{"formula": "RuRhAs", "sg": "P4/nmm", "xc": "r2SCAN", "ΔEf [eV atom⁻¹]": -0.23}
{"formula": "CsTlMnCl₆", "sg": "F4̄3m", "xc": "PBE+U", "ΔEf [eV atom⁻¹]": -1.38}
{"formula": "Ba3VSiO7", "sg": "P21", "xc": "r²SCAN+U", "ΔEf [eV atom⁻¹]": -3.12}
{"formula": "BaBiBS₄", "sg": "C2/m", "xc": "PBE", "ΔEf [eV atom⁻¹]": -0.95}
{"formula": "ordered KI₀.₈Br₀.₂", "sg": "C2/m", "xc": "r²SCAN+rVV10", "ΔEf [eV atom⁻¹]": -1.75}
{"formula": "Cu₂ScF₇", "sg": "I4/mmm", "xc": "r2SCAN", "ΔEf [eV atom⁻¹]": -2.63}
{"formula": "Ca₃Mg₂N₂F₄", "sg": "Immm", "case": "nonmagnetic calculation", "xc": "r2SCAN", "ΔEf [eV atom⁻¹]": -2.74}
{"formula": "TiV₂Mn", "sg": "F4̄3m", "xc": "PBE", "ΔEf [eV atom⁻¹]": -0.06}
{"formula": "CsLuI₄", "sg": "I4̄", "xc": "r²SCAN+rVV10", "ΔEf [eV atom⁻¹]": -1.52}
{"formula": "cubic perovskite CsCdF₃", "xc": "r²SCAN0", "ΔEf [eV atom⁻¹]": -2.79}
{"formula": "CaMgAu₅", "sg": "I4̄m2", "xc": "r2SCAN", "ΔEf [eV atom⁻¹]": -0.57}
{"formula": "Fe2TaTe4", "sg": "I-42m", "xc": "r2SCAN", "ΔEf [eV atom⁻¹]": -0.19}
{"formula": "YTiB4", "sg": "P6/mmm", "xc": "r2SCAN", "ΔEf [eV atom⁻¹]": -0.84}
{"formula": "NaI₄Br₅", "sg": "I4̄", "xc": "PBE", "ΔEf [eV atom⁻¹]": -0.34}
{"formula": "Cs₂WO₃Te", "sg": "C2/m", "xc": "PBEsol", "ΔEf [eV atom⁻¹]": -1.77}
{"formula": "LiMgNi₂H₆", "sg": "P4/mmm", "xc": "r2SCAN", "ΔEf [eV atom⁻¹]": -0.26}
{"formula": "Rb₂NaBiF₆", "sg": "Fm3̄m", "xc": "r2SCAN", "ΔEf [eV atom⁻¹]": -2.83}
{"formula": "K₂LiCrCl₆", "sg": "P3̄m1", "xc": "r²SCAN+U", "ΔEf [eV atom⁻¹]": -1.90}
{"formula": "Cs₃AgCd₂Sn₂", "sg": "C2/m", "case": "nonmagnetic calculation", "xc": "r2SCAN", "ΔEf [eV atom⁻¹]": -0.25}
{"formula": "Sc₅NiSi₄", "sg": "Cmcm", "xc": "r2SCAN", "ΔEf [eV atom⁻¹]": -0.79}
{"formula": "Na₂NiO₂", "sg": "Immm", "case": "nonmagnetic calculation", "xc": "r2SCAN", "ΔEf [eV atom⁻¹]": -1.38}
{"formula": "Sr₄Co₂Fe₂O₁₁", "sg": "P2/m", "xc": "r²SCAN+U", "ΔEf [eV atom⁻¹]": -2.16}
{"formula": "EuIrIn₄", "sg": "Cmcm", "xc": "r2SCAN", "ΔEf [eV atom⁻¹]": -0.49}
{"formula": "Cd₂FeOCl₅", "sg": "P2/m", "xc": "r²SCAN+U", "ΔEf [eV atom⁻¹]": -1.30}
{"formula": "BaLa₂W₂O₃N₄", "sg": "I4/mmm", "xc": "r²SCAN+rVV10", "ΔEf [eV atom⁻¹]": -2.04}
{"formula": "Co₂Ga₂S₅", "sg": "C2", "xc": "r2SCAN", "ΔEf [eV atom⁻¹]": -0.68}
{"formula": "CsK₂H₃", "sg": "Immm", "xc": "r²SCAN+rVV10", "ΔEf [eV atom⁻¹]": -0.27}
{"formula": "CaMgAsH", "sg": "P4/nmm", "xc": "r²SCAN+rVV10", "ΔEf [eV atom⁻¹]": -0.91}
{"formula": "Mg₂SiS₄", "sg": "I4̄", "xc": "r2SCAN", "ΔEf [eV atom⁻¹]": -1.23}
{"formula": "HfZrIr", "sg": "Pnma", "xc": "r2SCAN", "ΔEf [eV atom⁻¹]": -0.81}
{"formula": "Li₂Y₃CuGe₃", "sg": "Amm2", "xc": "r2SCAN", "ΔEf [eV atom⁻¹]": -0.79}
{"formula": "GdCl", "sg": "R-3m", "xc": "r2SCAN", "ΔEf [eV atom⁻¹]": -1.78}